Computed values

Si₀.₅Ge₀.₅(100)-2×1 capped with one Cl per dimer atom, etch step (*Ge)(*Si)SiCl2 → the surface without it + SiCl2(g) (SiCl2 leaving; once the site has reacted with 1 Cl2), 1.22 nm² cell | rev-vdW-DF2//r²SCAN+rVV10 (remark: r2SCAN+rVV10 missed its lab check on barriers; a lower path may exist; includes the strain of a crowded layer; no saddle was found; one random arrangement of the alloy) | E_a 1.46 eV | overall barrier height with desorption, max(E_j − E_i) for state j after state i 1.46 eV
OH-terminated amorphous SiO₂ (4.1 OH nm⁻²), reaction O-H* + MoO2Br2 → O-MoO2Br* + HBr, 1.45 nm² cell | r²SCAN+rVV10 (remark: one patch of a glass that a learned potential made; the slab has a lower form) | Mo-O distance of the bond formed in the reaction, in the product geometry 1.90 Å
the gas-phase reaction GeCl2(PH3) → GeCl2 + PH3 | ωB97M-V//PBE0-D3(BJ) (remark: not checked against measurements) | bond dissociation enthalpy at 298 K 35.1 kJ mol⁻¹ | reaction free energy at 298 K and 1 bar -4 kJ mol⁻¹ | reaction free energy at 500 K and 1 bar -32 kJ mol⁻¹ | reaction free energy at 700 K and 1 bar -59 kJ mol⁻¹
bare Cu(111), reaction RuCp2 → C10H9Ru* + H* (by C-H scission; RuCp2 = bis(cyclopentadienyl)ruthenium) at a full inhibitor layer of acetic acid (bound by AcOH → C2H3O2* + ½ H2; 6.7 per nm²), less one molecule per cell,, 1.48 nm² cell | optB88-vdW//r²SCAN+rVV10 (remark: not checked against measurements; an unconfirmed saddle; the inhibitors move aside, over an unknown barrier) | saddle-point energy relative to the isolated reactants 2.02 eV | transition-state energy relative to the adsorbed state 2.76 eV | change in transition-state energy due to the inhibitor (inhibited − uninhibited, most favorable site on each) 1.62 eV
prereaction complex for the addition WOF₄(g) + N₂H₄(g) → W(NH₂NH)(OH)F₄(g), singlet | ωB97X-D3(BJ) | H–N separation for the bond that undergoes scission in the reaction 1.02 Å | Mayer bond order of the H–N bond broken in the reaction 0.98 | W-N bond distance (bond that forms during the reaction) 2.23 Å | Mayer bond order of the W–N bond formed in the reaction 0.59 | H-O bond distance (bond that forms during the reaction) 2.42 Å | Mayer bond order of the H–O bond formed in the reaction 0.00
elemental silicon, substitutional Mo atom (Mo_Si), charge -1, spin 1/2, about D2d symmetry, nucleus: Si with 4 Si at 2.35 to 2.36 Å, 4.51 Å from the atom with the most spin, mean of 8 alike | HSE06 | Voronoi spin population of the atom 0.000 electrons
the gas-phase dissociative ionization e⁻ + Zr(SH) → Zr⁺ + SH + 2 e⁻ | B2GP-PLYP-D3(BJ)//ωB97X-D3(BJ) (remark: not checked against measurements; a ground state's spin is unsure; an atom's spin-orbit lowering may be too small; the neutral has a lower form) | thermochemical threshold at 0 K 9.98 eV
gas-phase dissociation AcOnBu → CH3CH2CH2CH2O + CH3CO, parent molecule: butyl acetate | B2GP-PLYP-D3(BJ)//ωB97X-D3(BJ) (remark: not checked against measurements) | energy required to break the bond at T = 0 K 4.18 eV
one Mn atom on free-standing graphene with a divacancy | r²SCAN+rVV10 (remark: not checked against measurements; leaving the opening costs more) | through-sheet diffusion barrier from where the atom lands 0.26 eV
Ir (space group Fm-3m), Os on Ir's site at the 1/2⟨110⟩ 60° dislocation, Burgers vector 1/2⟨110⟩, line along ⟨110⟩, glide plane (111), one defect per 8.1 Å of line | PBEsol | Os nearest-neighbour distance at the dislocation core 2.6 Å | q_Löwdin(Os) at the dislocation core 0.19 e | separation between the most favourable binding site and the centre of the dislocation core 5.6 Å | ΔV/V (Voronoi) of its most favorable site in the clean core -3.2 %
gas-phase negative ion formation via e⁻ + NiHCl → NiH + Cl⁻ | r²SCAN-D4//ωB97X-D3(BJ) (remark: not checked against measurements) | thermochemical threshold at 0 K 0.13 eV
substitutional SH at the Se site in a freestanding InSe monolayer | HSE06 (remark: such sites, shapes and spins missed their lab check) | total magnetic moment (spin only) in charge state +1 0.0 μB | total magnetic moment (spin only) in charge state -1 0.0 μB
amorphous multicomponent oxide with In, Ga and Zn cations in a mole ratio of 1:2:1, O atom (of a hydroxyl; neighbours Zn at 2.02 Å (which has 5 O), Zn at 2.19 Å (4 O), In at 2.21 Å (5 O); H at 0.978 Å; 0.98 Å from the defect) at interstitial H (charge +1; as a hydroxyl; nearest metals Zn at 2.3 Å, Ga at 2.5 Å, In at 2.7 Å, Zn at 2.8 Å and Ga at 3.0 Å) | LAK ΔSCF on r²SCAN geometries (remark: a learned potential made the glass; includes a lasting rearrangement of the glass; without the cell's charged background, about 0.2 eV higher per unit of positive charge) | E_B(O 1s) − ⟨E_B(O 1s, defect-free film)⟩ 1.20 eV
amorphous InGaZnO₄ cooled from the melt at 3 K/ps, O atom (bonded to 2 In and 1 Ga; to 2 In and 2 Ga without the defect; 3.84 Å from the defect) at interstitial H (charge -1; as a hydroxyl; nearest metals Ga at 2.4 Å, Ga at 2.4 Å, Zn at 2.5 Å, In at 3.1 Å and In at 3.2 Å) | r2SCAN (remark: not checked against measurements; a learned potential made the glass; metals trap two of the electrons, and in HSE06 such forms are almost never as stable as charge +1; includes a lasting rearrangement of the glass; without the cell's charged background, about 0.2 eV higher per unit of positive charge; with the core hole its sign may differ) | initial-state O 1s binding energy relative to the average for oxygen in the defect-free film -0.31 eV | initial-state chemical shift of the O 1s XPS binding energy from the same atom's defect-free value -0.04 eV
O-site vacancy in 2:1 Ga:Zn amorphous oxide (cation atomic ratio), 168-atom sample no. 1, Fermi level at the conduction band minimum, against ½O2 | HSE06 (relaxed in HSE06) (remark: a learned potential made the glass; not checked against measurements) | E_f at the most stable site (q = +2) 3.21 eV | E_f at the most stable site (q = 0) 2.75 eV
a-GaZnO (Ga:Zn = 1:2), O atom (bonded to 1 Ga and 2 Zn; 4.00 Å from the defect) at an O vacancy holding one H (charge +1; as H on metal; the missing O was bonded to 4 Zn; nearest metals Zn at 1.8 Å, Zn at 2.0 Å, Zn at 2.5 Å, Zn at 3.0 Å and Ga at 3.0 Å) | LAK on r²SCAN geometries (remark: such values missed their lab check; a learned potential made the glass) | ¹⁷O quadrupole coupling constant (C_Q) 4.69 MHz